two-atom system of uncharged Be and As in free space, Φ = V/VC, with VC the bare-nucleus Coulomb repulsion, lowest electronic state found; scalar-relativistic r2SCAN (remark: not checked against measurements); φ(r = 1.4 Å): 0.00349; φ(r = 1.5 Å): 0.00177; φ(r = 1.6 Å): 0.000510; φ(r = 1.8 Å): -0.000930; φ(r = 2 Å): -0.00151
homogeneous gas reaction in which Ru(CO)3 oxidatively adds CH4 to afford RuH(CH3)(CO)3; ωB97X-D3(BJ); ΔS_rxn at 298 K and 1 bar: -140.7 J/(mol K); zero-point energy correction to the reaction enthalpy: 1.3 kJ/mol
diamond cubic Si, N_Si-O_i pair, charge 0, spin 1/2, about C1 symmetry, nucleus: Si with 4 Si at 2.35 to 2.36 Å, 3.72 Å from the atom with the most spin; HSE06 (remark: the isotropic part lacks core polarization); ²⁹Si Fermi contact term: -34.1 MHz; axial spin-dipolar term b of the ²⁹Si A-tensor (A∥ = a_iso + 2b): -4.05 MHz
amorphous gallium zinc oxide (2:1 Ga:Zn) with one O replaced by Cl, O site, d(Ga–O) = 1.87, 1.90, 1.94 Å in the defect-free cell; HSE06 (remark: a learned potential made the glass; not checked against measurements; one site in one model); E_CBM - E(-/+): -0.13 eV
amorphous indium-gallium oxide (1:1 In:Ga), O atom (bonded to 3 Ga; 2.82 Å from the defect) at an O vacancy holding two H (charge +2; as one H on metal and a hydroxyl; the missing O was bonded to 1 In and 2 Ga; nearest metals Ga at 1.6 Å, In at 2.1 Å, Ga at 2.7 Å, Ga at 3.0 Å and In at 3.2 Å); HSE06 on r2SCAN geometries (remark: such values missed their lab check; a learned potential made the glass); nuclear quadrupole coupling constant C_Q of ¹⁷O: 6.40 MHz
monoclinic HfO2(-111) fluorinated to 18.3 F atoms/nm², surface F atom (bonded to Hf, and to In of the adsorbate; 0.1 Å above the adsorbate-free surface's top heavy atom; one of 2 alike) beside reacted InMe3 (split into C2H6In (on F) and CH3 (on Hf)), coverage 0.76 × 10¹⁴ cm⁻²; PBEsol ΔSCF on r2SCAN+rVV10 geometries (remark: its lab check passed, but had no case like this; the surface is metastable, as it has a lower form; other products may be lower); F 1s BE (vs. E_vac of the adsorbate-free surface, one-point calibration to experiment): 691.91 eV
RhSi [Pnma], jump of one host Si atom into a neighboring Si vacancy, 3.09 Å jump with fractional vector 0, -1, 0; LAK + a wind-force scattering model (remark: the same calculation in r2SCAN missed its lab check; may be far off, as the crystal has few carriers; its sign is often wrong in transition metals; the jump passes through an intermediate minimum); electromigration wind-force coefficient K, Z*_wind × ρ, with j parallel to the jump vector (negative = force in the direction of electron flow): 68 uOhm cm
a free-standing (10-10) film of 6 cation layers cut from wurtzite (P63mc) AlN, bare; one-shot HSE06 on r2SCAN+rVV10 orbitals and geometries (remark: not checked against measurements; the k-mesh can miss a band edge); average ionization potential of the two surfaces: 6.46 eV; EA (average of both surfaces): 2.48 eV; theoretical bandgap energy (counting any surface states): 3.97 eV
distorted, bare (100) slab of cubic TaN, C atom (bonded to O and Mo, and to 2 Ta of the surface; one of 2 alike) of intact adsorbed Mo(CO)6, coverage 0.65 × 10¹⁴ cm⁻²; RPBE ΔSCF on r2SCAN+rVV10 geometries (remark: not checked against measurements; the thin slab distorts; the surface is metastable, as it has a lower form; the slab is probably too thin, so it may be 0.4 eV off); chemical shift ΔEb of the C 1s photoelectron line after adding the work function of the surface without adsorbates, taking C attached to O and Mo in gas-phase Mo hexacarbonyl as zero: -5.51 eV
a-Al2O3 (7.2 OH/nm²), reaction [C6H4N3]* + MoCl5 → Cl* + [C6H4N3]MoCl4 at a full inhibitor layer of benzotriazole (bound by benzotriazole + OH* → C6H4N3* + H2O; 3.6 per nm²), 1.11 nm² slab cell, gas phase at 10 Pa; transition-state theory on rev-vdW-DF2//r2SCAN+rVV10 (remark: not checked against measurements; from a constrained structure, not a true saddle; one patch of a glass that a learned potential made; the slab has a lower form; with estimated vibrations); kB T² d ln k/dT for the reaction from the adsorbed state at 400 °C: 2.31 eV; log10 of the rate constant from the adsorbed state in s⁻¹ at 400 °C: -6.9; log10 of the reactive sticking coefficient at 400 °C: -19.8
(101) face of alpha-cristobalite SiO2 carrying 4.9 hydroxyls per square nanometre as single silanols, C atom (in C4H12N2Si; bonded to 3 H and N; one of 3 alike) of the adsorbed product of the step O-SiH(NMe2)2* + H → O-SiH(NMe2)(NMeCH2)* + H2 (earlier: SiH(NMe2)3 binds at O-H and loses NMe2 as HNMe2), coverage 0.61 × 10¹⁴ cm⁻²; PBEsol ΔSCF on r2SCAN+rVV10 geometries (remark: not checked against measurements; the product may have lower forms); C 1s core-level shift relative to C bonded to 3 H and N in gas-phase SiH(NMe2)3: 0.13 eV
B2 ScAl [Pm-3m], r2SCAN structure; HSE06; vF (Fermi-surface average): 6.46 ×10⁵ m/s